monoclinic NbS<sub>3</sub>Se<sub>5</sub>W<sub>3</sub> [Pm], V<sub>S</sub><sup>0</sup> (site 2 of 3), 24-atom host supercell | optB88-vdW | electronic density of states near the Fermi level (within about 0.4 eV): 0.330 states/eV per atom
monoclinic AgCu<sub>3</sub> [C2/m], Pd<sub>Cu</sub> (next to 4 Ag and 8 Cu), x_Pd = 8.33% | vdW-DF | electronic density of states near the Fermi level (within about 0.4 eV): 0.298 states/eV per atom
Sc10Ge4N3 [I4/mmm], neutral N vacancy (site 2 of 2), 34-atom cell | r2SCAN+D3(BJ) | electronic density of states near the Fermi level (within about 0.4 eV): 0.651 states/eV per atom
tetragonal MnNi<sub>2</sub>Pd<sub>9</sub> [P4/mmm], Mn<sub>Pd</sub><sup>0</sup> (site 1 of 4), 48-atom host supercell | N12 | electronic density of states near the Fermi level (within about 0.4 eV): 1.364 states/eV per atom | near-E<sub>F</sub> spin polarization: -26.08 % | total spin moment per cell: 34.26 μB | highest spin moment of any atom: 3.773 μB
A15 PdV<sub>3</sub>, Cd<sub>Pd</sub>, 1/8 substitution | HISS | electronic density of states near the Fermi level (within about 0.4 eV): 0.639 states/eV per atom
tetragonal Cu<sub>2</sub>LaMg<sub>6</sub> [P4/mmm], V<sub>Mg</sub><sup>0</sup> (site 3 of 3), 72-atom host supercell | HSEsol | electronic density of states near the Fermi level (within about 0.4 eV): 0.455 states/eV per atom
La5Si3O [P63/mcm] | HSEsol | electronic density of states near the Fermi level (within about 0.4 eV): 0.407 states/eV per atom
tetragonal BiO<sub>2</sub>Zr<sub>2</sub> [I4/mmm] | WC | electronic density of states near the Fermi level (within about 0.4 eV): 0.339 states/eV per atom
rhombohedral Bi<sub>2</sub>CaSc [R-3m], Sn<sub>Bi</sub>, 1/14 substitution | r²SCAN | electronic density of states near the Fermi level (within about 0.4 eV): 0.350 states/eV per atom
NbSe2 [P63/mmc], Lu substituting for Nb (site 2 of 2), 1 in 12 | rVV10 | electronic density of states near the Fermi level (within about 0.4 eV): 0.623 states/eV per atom
SrMg7Al5 [Cm], neutral Mg vacancy (next to 5 Al, 8 Mg and 1 Sr), 26-atom cell | GGA-PBEsol | electronic density of states near the Fermi level (within about 0.4 eV): 0.421 states/eV per atom
tetragonal AsNi<sub>5</sub>Si [P4/mmm] | GGA-PBEsol | electronic density of states near the Fermi level (within about 0.4 eV): 0.532 states/eV per atom
monoclinic CN<sub>3</sub>Nb<sub>2</sub>Ta<sub>6</sub> [P2/m], Sb<sub>Nb</sub>, 1/4 substitution | HSE | electronic density of states near the Fermi level (within about 0.4 eV): 0.352 states/eV per atom
cubic GaMgNiRu [F-43m], Ni<sub>Mg</sub><sup>0</sup>, 32-atom host supercell | GGA-PBEsol | electronic density of states near the Fermi level (within about 0.4 eV): 0.517 states/eV per atom
monoclinic Hf<sub>2</sub>In<sub>3</sub>Ti<sub>4</sub> [C2/m], O<sub>i</sub><sup>0</sup>, 27-atom host supercell | HSE | electronic density of states near the Fermi level (within about 0.4 eV): 0.525 states/eV per atom
orthorhombic Hf<sub>3</sub>Pd<sub>4</sub>Si<sub>4</sub> [Immm], Ge<sub>Si</sub> (next to 6 Hf, 2 Pd and 1 Si), x_Ge = 25% | GGA-PBEsol | electronic density of states near the Fermi level (within about 0.4 eV): 0.323 states/eV per atom